DFT results

compound; case; method; remark; quadrupole coupling C_Q of ⁶⁷Zn [MHz]; field-gradient asymmetry η
non-crystalline InGaZnO4; "Zn atom (bonded to 3 O and 1 H; to 4 O without the defect; 1.79 Å from the defect) at interstitial H (charge -1; as H on metal; nearest metals Ga at 1.7 Å, Zn at 1.8 Å, Ga at 2.9 Å, Zn at 2.9 Å and Ga at 3.2 Å)"; DFT-r2SCAN; "such values missed their lab check; a learned potential made the glass; usually not the lowest form at this charge"; 24.2; 0.67
non-crystalline In-Zn oxide of metal composition In:Zn = 1:5; "Zn atom (with a share of the trapped electrons; neighbours O at 1.96 and 1.96 Å; nearest metal Zn at 2.47 Å; 1.36 Å from the defect) at an O vacancy (charge 0; the missing O was bonded to 4 Zn; nearest metals Zn at 1.4 Å, Zn at 1.7 Å, Zn at 2.1 Å, Zn at 2.5 Å and Zn at 3.6 Å)"; DFT-r2SCAN; "such values missed their lab check; a learned potential made the glass"; 41.1; 0.16